We ran hybrid DFT (HSE06) on rhombohedral F6InRh [R-3] and found that its ion-clamped dielectric constant is 2.63, its refractive index n is 1.62, its optical anisotropy Δn is 0.033, its sub-bandgap reflectance is 0.056 and its electronic part of the polarisability (α_el) is 8.80 Å³ per formula unit. When holes in monoclinic La4O7Pd [C2/m] is calculated with HSE06 + SOC, the thermopower S with 1e+18 carriers/cm³ at 300 K is 689 uV/K, the thermopower S with 1e+19 carriers/cm³ at 300 K is 491 uV/K, the thermopower S with 1e+20 carriers/cm³ at 300 K is 293 uV/K and the thermopower S with 1e+21 carriers/cm³ at 300 K is 96 uV/K. We ran r²SCAN+rVV10 on Pt2SnO6 [C2/m] (at 600 K) and found that its median heat-carrier MFP is 37 nm, its median phonon group velocity (heat-carrying modes) is 3.8 km/s and its median heat-carrier lifetime is 9.7 ps. When electrons in A-type yttrium(III) oxide is calculated with PBEsol on HSE06 bands, the highest phonon energy ħω_max is 81 meV. When BaLaAgTe2S [Cmcm] is calculated with r²SCAN + SOC, the relaxation-time-normalized electrical conductivity of the undoped crystal at 600 K is 4e-05 ×10¹⁸ per Ω m s and the relaxation-time-normalized electrical conductivity of the undoped crystal at 900 K is 0.0036 ×10¹⁸ per Ω m s. We ran DFT (r2SCAN) on monoclinic AgGaO8S2 [C2/m] and found that its highest polar longitudinal optical phonon frequency is 1294 cm^-1. We ran DFT (r2SCAN) on orthorhombic F9K5Th [Cmc21] and found that its rms displacement of F along the a axis at 298 K is 0.142 Å, its rms vibrational amplitude of F in the b direction at 298 K is 0.140 Å and its 298 K rms displacement ⟨u_c²⟩^(1/2) of fluorine atoms is 0.200 Å. We ran HSE06 + SOC on holes in tetragonal BiInPd2Zr2 [I-42d] and found that its thermopower S with 1e+18 carriers/cm³ at 300 K is 566 uV/K, its thermopower S with 1e+19 carriers/cm³ at 300 K is 370 uV/K, its thermopower S with 1e+20 carriers/cm³ at 300 K is 185 uV/K and its thermopower S with 1e+21 carriers/cm³ at 300 K is 60 uV/K. We ran DFT (r2SCAN) on BaSr2Y6O12 [P-6] and found that its position of the strongest Raman peak is 152 cm^-1, its integrated intensity of the strongest Raman line as a percentage of the total is 21, its scattering efficiency of the most intense Raman band is 55 ×10⁻⁹ per cm per sr, its total Raman scattering efficiency S is 260 ×10⁻⁹ per cm per sr and its isotropic average of the electronic dielectric tensor is 3.91. We ran r²SCAN + SOC on electrons in monoclinic C6H8Cl2N2O2Zn [Pc] (remark: The electrons are so heavy that they may hop rather than move in bands, which the calculation assumes) and found that its (S²σ/τ)_max at T = 300 K is 3.4 ×10¹⁰ W/(m K² s), its (S²σ/τ)_max at T = 600 K is 2.6 ×10¹⁰ W/(m K² s) and its (S²σ/τ)_max at T = 900 K is 2.3 ×10¹⁰ W/(m K² s). We ran DFT (r2SCAN) on hexagonal La4MnOSe6 [P63mc] and found that its combined compliance S11 + S12 (0 K) is 7.83 1/TPa, its elastic compliance constant s13 at T = 0 K is -2.86 1/TPa and its elastic compliance constant s33 at T = 0 K is 10.8 1/TPa. We ran DFT (r2SCAN) on monoclinic Cu4O5Pt [P2/m] (calculated at 600 K) and found that its 3rd-order/2nd-order force ratio in percent for thermal displacements with classical statistics is 23 and its percent of heat-carrying phonon scattering due to four-phonon processes is 14.